Simulation summary

Calculations on tetragonal LiFeSi2O6 (space group No. 78) with r2SCAN+U yield a ΔEf of -2.6 eV atom⁻¹.
With r2SCAN meta-GGA, we obtain for Nd2PtSi3 (space group P6222) a ΔEf of -1.1 eV atom⁻¹.
With r2SCAN meta-GGA, we obtain for hexagonal PrIr4Ga (space group No. 187) a ΔEf of -0.5 eV atom⁻¹.
Calculations on orthorhombic Ti2PtBe (space group No. 59) with r2SCAN meta-GGA yield a ΔEf of -0.6 eV atom⁻¹.
With r2SCAN meta-GGA, we obtain for tetragonal NdPtSi (space group No. 109) a ΔEf of -1.2 eV atom⁻¹.
Calculations on monoclinic ordered TlCuZr0.5Ti0.5Te3 (space group No. 12) with DFT (PBEsol) yield a ΔEf of -0.5 eV atom⁻¹.
With r2SCAN meta-GGA, we obtain for Zn2SnGeN4 (space group Pmn21) a ΔEf of -0.2 eV atom⁻¹.
Calculations on Fe2Co6H (space group Fm-3m) with r2SCAN meta-GGA yield a ΔEf of 0.0 eV atom⁻¹.
Calculations on tetragonal W2Mo2Re (space group No. 139) with DFT (PBEsol) yield a ΔEf of 0.0 eV atom⁻¹.
Measurements on TiO2 (I41/amd) find a formation enthalpy of -224.6 kcal/mol, or -3.247 eV/atom (anatase, 298 K). With r2SCAN meta-GGA, we obtain for anatase TiO2 a ΔEf of -3.3 eV atom⁻¹.
With r2SCAN meta-GGA, we obtain for orthorhombic Ti3WB4 (space group No. 47) a ΔEf of -0.8 eV atom⁻¹.
Calculations on orthorhombic CdIn3GeN5 (space group No. 20) with r2SCAN meta-GGA yield a ΔEf of -0.1 eV atom⁻¹.
Calculations on trigonal YMg2N2 (space group No. 164) with vdW-DF-cx yield a ΔEf of -0.9 eV atom⁻¹.
Calculations on hexagonal Ti4SiN3 (space group No. 194) with r2SCAN meta-GGA yield a ΔEf of -1.6 eV atom⁻¹.
With r2SCAN meta-GGA, we obtain for tetragonal BeZn2P2 (space group No. 137) a ΔEf of -0.3 eV atom⁻¹.
With r2SCAN meta-GGA, we obtain for tetragonal NaMgZnAlS4 (space group No. 82) a ΔEf of -1.3 eV atom⁻¹.
With r2SCAN meta-GGA, we obtain for hexagonal W4Mn3Fe5 (space group No. 187) a ΔEf of 0.1 eV atom⁻¹.
Calculations on cubic Hf3ZnN (space group No. 221) with r2SCAN meta-GGA yield a ΔEf of -0.8 eV atom⁻¹.
With r2SCAN meta-GGA, we obtain for tetragonal Ta4NiAs (space group No. 97) a ΔEf of -0.4 eV atom⁻¹.
Calculations on Na3CuTa4O12 (space group R3) with r2SCAN meta-GGA yield a ΔEf of -2.7 eV atom⁻¹.
With r2SCAN meta-GGA, we obtain for tetragonal BeZnGa4SnGeP8 (space group No. 111) a ΔEf of -0.4 eV atom⁻¹.
Calculations on rhombohedral ordered Hf0.75Ti1.25C (space group No. 160) with r2SCAN meta-GGA yield a ΔEf of -0.7 eV atom⁻¹.
With r2SCAN meta-GGA, we obtain for tetragonal Y2Pa3C7 (space group No. 139) a ΔEf of -0.5 eV atom⁻¹.
Calculations on hexagonal Hf3InB4 (space group No. 187) with r2SCAN meta-GGA yield a ΔEf of -0.9 eV atom⁻¹.